DFT results

* amorphous InGaZnO4 (cooled at 270 K/ps), O atom (bonded to 2 Ga and 1 Zn; 3.62 Å from the defect) at an O vacancy holding one H (charge -1; as H on metal; the missing O was bonded to 1 In and 3 Zn; nearest metals In at 1.6 Å, In at 1.8 Å, Zn at 2.0 Å, Zn at 3.6 Å and In at 3.9 Å): HSE06 on r2SCAN geometries (remark: such values missed their lab check; a learned potential made the glass; metals trap two of the electrons, and in HSE06 such forms are almost never as stable as charge +1; includes a lasting rearrangement of the glass) ¹⁷O quadrupolar coupling constant C_Q 3.81 MHz